Computed values

crystal & symmetry & system & method & remark & result \\
\hline
trigonal Ba$_3$OTe$_2$ & P$\bar{3}$m1 & - & OFR2 & - & volume per atom 33.4 Å3/atom \\
Hf3TiRh2 & P4/mmm & - & PET-MAD-S 1.6 (machine-learned potential) & - & lowest zone-centre optic mode frequency (negative when imaginary) 63.96 cm-1 \\
rhombohedral Ga$_3$RuMg$_2$ & R$\bar{3}$m & under biaxial strain of -3% in the (0001) plane, other dimensions fixed & r2SCAN meta-GGA & - & density of electronic states g(E) within roughly 0.2 eV on either side of the Fermi level 0.337 states/eV per atom; elastic strain energy 22.34 meV atom⁻¹; mean in-plane stress σ$_∥$ (positive = tensile) -7.881 GPa \\
NiCuGa2 & I-4m2 & - & PET-OMat-S (machine-learned potential) & without LO-TO splitting & highest Γ-point phonon frequency 219 cm-1 \\
cubic GaAgZnCa & F$\bar{4}$3m & - & MS2 & - & density of electronic states g(E) within roughly 0.2 eV on either side of the Fermi level 0.393 states/eV per atom; ⟨v$_F$⟩ 7.982 10⁵ m/s \\
orthorhombic CdPd$_5$ & Cmmm & - & DFT (PBEsol) & - & volume per atom 15.1 Å3/atom \\
YPdAu4 & R3m & - & PET-MAD-S 1.6 (machine-learned potential) & without LO-TO splitting & highest Γ-point phonon frequency 248 cm-1 \\
tetragonal Al$_3$P$_2$As & I$\bar{4}$m2 & +0.5% equibiaxial strain in (001) & DFT (PBEsol) & - & elastic strain energy 0.373 meV atom⁻¹; mean in-plane stress σ$_∥$ (positive = tensile) 0.588 GPa \\
orthorhombic GeSi$_5$ & Imm2 & ε_[010] = -0.75%, uniaxial & SOGGA11-X & - & calculated bandgap 2.65 eV \\
trigonal FeLiF$_6$ & P312 & - & HSE06 hybrid DFT & - & E$_{form}$ -2.09 eV atom⁻¹ \\
orthorhombic Ni$_2$W & Immm & - & SevenNet-0 (machine-learned potential) & - & lowest zone-centre optic mode frequency (negative when imaginary) 138.0 cm-1 \\
monoclinic Mo$_5$S$_6$Se$_4$ & Cm & - & GFN1-xTB (tight binding) & doubtful: it relaxed to a cell whose proportions differ from the given one's by over 8% & conduction-band effective mass 0.89 m_0 \\
orthorhombic CuCd$_2$Ti$_6$ & Fmmm & - & DFT-LDA & - & density of electronic states g(E) within roughly 0.2 eV on either side of the Fermi level 0.846 states/eV per atom \\
potassium zinc fluoride (K$_3$ZnF$_6$) & P$\bar{1}$ & biaxial ε$_∥$ = -1.5%, (001) plane & DFT (PBEsol) & doubtful: a missing or small moment may come from starting with too little spin, or none & density of electronic states g(E) within roughly 0.2 eV on either side of the Fermi level 1.007 states/eV per atom \\
orthorhombic RhMo & Cmmm & lattice parameters set to VRh values & r2SCAN meta-GGA & - & density of electronic states g(E) within roughly 0.2 eV on either side of the Fermi level 0.830 states/eV per atom; ⟨v$_F$⟩ 3.728 10⁵ m/s; unscreened plasma energy averaged over polarisation directions 5.540 eV; product of resistivity and electron mean free path, averaged over directions 7.952 10⁻¹⁶ Ω m² \\
NaCl-type InSe & - & - & r2SCAN+SOC & - & density of electronic states g(E) within roughly 0.4 eV on either side of the Fermi level 0.449 states/eV per atom \\
orthorhombic V$_2$B$_3$ & Cmcm & under biaxial strain of +2% in the (001) plane, other dimensions fixed & DFT (PBEsol) & - & calculated bandgap 0.00 eV \\
tetragonal TiHf$_2$Hg & P4/mmm & lattice parameters set to MgHf$_2$Ti values & HSE06 hybrid DFT & doubtful & density of electronic states g(E) within roughly 0.2 eV on either side of the Fermi level 0.675 states/eV per atom \\
triclinic Li$_4$Si$_2$SeS$_5$ & P1 & - & SevenNet-l3i5 (machine-learned potential) & - & incompressibility 28 GPa \\
monoclinic Zn$_5$MgSe$_6$ & Cm & - & WC & - & conduction-band effective mass 0.11 m_0 \\
rhombohedral SnIn$_2$CaO$_6$ & R3 & at 3 gigapascals & DFT (PBEsol) & - & volume per atom 12.7 Å3/atom \\
rhombohedral ScRbTe$_2$ & R$\bar{3}$m & ε_[1$\bar{1}$00] = +1%, uniaxial & DFT (PBEsol) & without LO-TO splitting & highest Γ-point phonon frequency 232 cm-1 \\
rhombohedral Zn$_2$AuBa & R$\bar{3}$m & lattice parameters set to BaPdZn$_2$ values & MACE-MPA-0 (machine-learned potential) & - & lowest zone-centre optic mode frequency (negative when imaginary) 15.78 cm-1 \\
tetragonal NaTlS & P4/nmm & - & HSE06 hybrid DFT & - & calculated bandgap 1.93 eV \\